Calculated properties

Formula & System & Theory & Remark & Result \\
\hline
an antiparallel bilayer of GaSe-type AlS on H-MoTe2 in AbA BaaB stacking & sites lettered from the bottom, anions in capitals, strained to a common lattice & optB86b-vdW & not checked against measurements & electrostatic potential step (vacuum above minus below) 37.8 mV; interlayer shear mode of rigid layers 18.2 cm-1; interlayer breathing mode of rigid layers 33.9 cm-1 \\
bilayer of MoSSe (S-Mo-Se from the bottom) on MoSe2 in AbA AcA stacking & sites labeled bottom to top, uppercase for anions and lowercase for cations, strained to the same lattice parameter & optB86b-vdW & not checked against measurements & electrostatic potential step (vacuum above minus below) 673.6 mV \\
180°-twisted SnS$_2$ bilayer with AbC AcB stacking & biaxial strain of -4%, stacking sequence read from the bottom up, capital letters denote anions & rev-vdW-DF2 & not checked against measurements & electrostatic potential step (vacuum above minus below) 5.3 mV; interlayer shear mode of rigid layers 18.3 cm-1; interlayer breathing mode of rigid layers 32.3 cm-1; mean electrostatic potential at the upper layer's atoms minus the lower's 7.0 mV \\
parallel bilayer of PtSe2 on HfS2 in AbC CaB stacking & sites labeled bottom to top, uppercase for anions and lowercase for cations, strained to the same lattice parameter & optB86b-vdW & not checked against measurements & electrostatic potential step (vacuum above minus below) 102.0 mV \\
parallel bilayer of H-WTe2 on H-MoTe2 in AbA CaC stacking & sites labeled bottom to top, uppercase for anions and lowercase for cations, strained to the same lattice parameter & rev-vdW-DF2 & not checked against measurements & electrostatic potential step (vacuum above minus below) 100.0 mV; interlayer shear mode of rigid layers 15.4 cm-1; interlayer breathing mode of rigid layers 23.5 cm-1 \\
a parallel bilayer of PtS2 on HfS2 in AbC BcA stacking & sites lettered from the bottom, anions in capitals, strained to a common lattice & rev-vdW-DF2 & not checked against measurements & electrostatic potential step (vacuum above minus below) -37.9 mV; interlayer shear mode of rigid layers 12.5 cm-1; interlayer breathing mode of rigid layers 30.3 cm-1 \\
parallel bilayer of SnSe2 on ZrSe2 midway between AbC AbC and AbC BcA stacking & sites labeled bottom to top, uppercase for anions and lowercase for cations, strained to the same lattice parameter & rev-vdW-DF2 & not checked against measurements & electrostatic potential step (vacuum above minus below) -24.3 mV \\
antiparallel bilayer of boron phosphide on WS2 in AbA Ba stacking & sites labeled bottom to top, uppercase for anions and lowercase for cations, strained to the same lattice parameter & optB86b-vdW & not checked against measurements & electrostatic potential step (vacuum above minus below) 93.5 mV; interlayer shear mode of rigid layers 11.0 cm-1; interlayer breathing mode of rigid layers 52.6 cm-1 \\
parallel bilayer of SnSe2 on HfSe2 in AbC CaB stacking & sites labeled bottom to top, uppercase for anions and lowercase for cations, strained to the same lattice parameter & optB86b-vdW & not checked against measurements & electrostatic potential step (vacuum above minus below) 77.8 mV \\
parallel bilayer of SnS2 on H-MoTe2 midway between AbA BcA and AbA CaB stacking & sites labeled bottom to top, uppercase for anions and lowercase for cations, strained to the same lattice parameter & HSE06-D3(BJ) on r2SCAN+rVV10 geometries & not checked against measurements & electrostatic potential step (vacuum above minus below) -27.7 mV \\
an antiparallel bilayer of Bi2Se3 on InSe in AbbA CbAcB stacking & sites lettered from the bottom, anions in capitals, strained to a common lattice & HSE06-D3(BJ) on r2SCAN+rVV10 geometries & not checked against measurements; rough at this method's coarser settings & electrostatic potential step (vacuum above minus below) 11.2 mV \\
an antiparallel bilayer of SnS2 on ZrS2 in AbC BaC stacking & sites lettered from the bottom, anions in capitals, strained to a common lattice & optB86b-vdW & not checked against measurements & electrostatic potential step (vacuum above minus below) -44.3 mV; interlayer shear mode of rigid layers 15.4 cm-1; interlayer breathing mode of rigid layers 35.6 cm-1 \\